Pd5Sn (#59) was studied in BLYP, where its DOS within ~0.4 eV of EF equals 0.722 states/eV per atom.

Zr3PtPdNiAl3 (#174) was studied in TPSS, where its DOS within ~0.4 eV of EF equals 0.507 states/eV per atom.

Pt3PdTe8 (#166) (constrained to the Pt3PdSe8 lattice) was studied in rMS-RPBEl, where its DOS within ~0.4 eV of EF equals 0.437 states/eV per atom.

Within r²SCAN+rVV10, CoNi2Pt3Al6 (Pm) is found to have a DOS within ~0.4 eV of EF of 0.440 states/eV per atom.